MoNa2O6Sn in R-3 by PET-MAD-S 1.6+D3(BJ) (machine-learned potential) -> volume per atom 12 Å3/atom
LiInPCl in R3m, at 4 GPa by CHGNet 0.3.0+D3(BJ) (machine-learned potential) (remark: without LO-TO splitting) -> highest-frequency Γ mode without LO–TO splitting 239 cm⁻¹
AlGa5Sb6 in C222 by PET-OMat-S (machine-learned potential) -> enthalpy of formation -0.1 eV atom⁻¹
GaInSSe in P-3m1, (0001)-plane biaxial strain: +1.2% by PBE+D3(BJ) -> E_strained − E_unstrained 1.957 meV per atom, mean in-plane normal stress in the tension-positive convention 1.085 GPa
Ge2SeSn2Te3 in Pm, (001)-plane biaxial strain: -0.5% by r2SCAN+rVV10 -> theoretical band gap 0.4 eV
HfO8RuTi2 in P422 by PET-OMat-S (machine-learned potential) -> C11 360.3 GPa, C12 167.6 GPa, C13 136.3 GPa, C33 476.4 GPa, C44 -42.09 GPa
Au2CdPr in Fm-3m, (001)-plane biaxial strain: +1.5% by MACE-MPA-0 (machine-learned potential) (remark: not the ground state) -> E_strained − E_unstrained 2.080 meV per atom, mean in-plane normal stress in the tension-positive convention 0.973 GPa
S4SnTi in P3m1 by HSE06 -> theoretical band gap 1.1 eV